[r²SCAN+rVV10] tungsten molybdenum selenide W2MoSe6 (P-6m2, No. 187): zz component of the W electric-field-gradient tensor in its principal axis system = -17.3 ×10²¹ V/m², EFG asymmetry (W) = 0.00, zz component of the Mo electric-field-gradient tensor in its principal axis system = -7.09 ×10²¹ V/m², EFG asymmetry (Mo) = 0.00, abs(CQ) for Mo = 3.77 MHz, highest Mo NQR frequency = 1.13 MHz
[r²SCAN+rVV10 shifted to the HSE06 gap] rubidium mercury palladium chloride Rb2HgPdCl6 (I4/mmm, No. 139): calculated energy difference ΔE (absorption onset minus band gap) = 0.30 eV, lowest photon energy with direct absorption coefficient α_dir ≥ 10 μm⁻¹ = 2.19 eV, optical absorption coefficient for vertical transitions at a wavelength of 589 nm = 0.00 per μm, photovoltaic efficiency limit of a 0.5 μm film from direct optical transitions = 16.1 %
[r²SCAN+rVV10] cesium holmium magnesium chloride CsHoMgCl6 (P312, No. 149): hole effective mass in the ab plane = 3.5 m_0
[r²SCAN] Ir-Zn compound Ir4Zn (I4/m, No. 87): ωp = 3.35 eV, rms electron group velocity at EF = 3.54 ×10⁵ m/s, product of electrical resistivity ρ and carrier mean free path λ = 16.9 ×10⁻¹⁶ Ω m², minimum unscreened plasma frequency = 3.27 eV, ħω_p (max) = 3.51 eV, ρλ along the most favorable axis = 15.3 ×10⁻¹⁶ Ω m²
[r²SCAN] Sc-Mg-Au-In compound Sc2MgAu4In (R-3m, No. 166): real part ε1 of the complex permittivity for 633 nm light = -6.2, imaginary permittivity ε″ at 633 nm = 11
[r²SCAN] lanthanum nickel gallium germanide LaNi2GaGe (P4/nmm, No. 129): product of resistivity and electron mean free path along the least favourable axis = 19.1 ×10⁻¹⁶ Ω m²
[r²SCAN] orthorhombic BCr: interband imaginary permittivity ε″ at 3 eV = 14, interband imaginary permittivity ε″ at 5 eV = 11
[r²SCAN] barium scandium oxide BaSc2O4 (Fd-3m, No. 227): G = 32.7 GPa, Young's modulus = 90.6 GPa, Poisson ratio = 0.38, density = 4.59 g/cm^3, bulk modulus B = 130 GPa, A^U = 1.9